Computed values

Within r2SCAN+rVV10, Ti₂PSe₂ (R3̄m) is found to have a magnetic moment of 0.00 Bohr magnetons per atom. KErS₂ (R3̄m) was studied in r2SCAN+rVV10 (remark: 4f moments left out), where its magnetic moment equals 0.00 Bohr magnetons per atom. Within r2SCAN+rVV10, LiAgFe₂Te₄ (I4̄2m) is found to have a magnetic moment of 0.00 Bohr magnetons per atom. Within r2SCAN+U, Tl₂Fe₂O₅ (P4/mmm) is found to have a magnetic moment of 0.00 Bohr magnetons per atom. Ti₂NbCu (P4/mmm) was studied in r2SCAN+rVV10, where its magnetic moment equals 0.00 Bohr magnetons per atom. LaSbOSe₂ (P2₁/m) was studied in r2SCAN, where its magnetic moment equals 0.00 Bohr magnetons per atom. Within r2SCAN, CeCoRuAs₂ (Cmme) is found to have a magnetic moment of 0.00 Bohr magnetons per atom. Within r2SCAN+rVV10, copper(II) chloride (CuCl₂) (P2₁/c) is found to have a magnetic moment of 0.00 Bohr magnetons per atom. Within HSE06, NaLu₂HF₆ (I4̄) is found to have a magnetic moment of 0.00 Bohr magnetons per atom. Within r2SCAN+U, MnFeOF₄ (C2/c) is found to have a magnetic moment of 0.14 Bohr magnetons per atom. Within r2SCAN, LiCu2NbS4 (I-4) is found to have a magnetic moment of 0.00 Bohr magnetons per atom. Ag₃Sb (Pmma) was studied in r2SCAN, where its magnetic moment equals 0.00 Bohr magnetons per atom. LaAlSi (I4₁md) was studied in r2SCAN, where its magnetic moment equals 0.00 Bohr magnetons per atom. AuInSe2 (P-4m2) was studied in r2SCAN+rVV10, where its magnetic moment equals 0.00 Bohr magnetons per atom. KCO (I4/mmm) was studied in r2SCAN, where its magnetic moment equals 0.00 Bohr magnetons per atom. Within r2SCAN, HfTi₂Ni₉ (R3m) is found to have a magnetic moment of 0.00 Bohr magnetons per atom. CoRuBe₆ (P4/mmm) was studied in r2SCAN, where its magnetic moment equals 0.00 Bohr magnetons per atom. Within r2SCAN, LiNdBi6 (Fm-3m) (remark: 4f moments left out) is found to have a magnetic moment of 0.00 Bohr magnetons per atom. perovskite CaCrO₃ was studied in HSE06, where its magnetic moment equals 0.00 Bohr magnetons per atom. Within r2SCAN, RbNaCrO₄ (P3) is found to have a magnetic moment of 0.00 Bohr magnetons per atom. titanium nitride fluoride (TiNF) (Pbcm) was studied in HSE06, where its magnetic moment equals 0.00 Bohr magnetons per atom. Within r2SCAN+D4, (C₄H₄N₂)(C₂Cl₂) (P1̄) is found to have a magnetic moment of 0.00 Bohr magnetons per atom. LaAgCd₂Te₄ (P3m1) was studied in r2SCAN+rVV10, where its magnetic moment equals 0.00 Bohr magnetons per atom. Within r2SCAN, TbPt₄Cd₃ (I4/mmm) (remark: 4f moments left out) is found to have a magnetic moment of 0.00 Bohr magnetons per atom.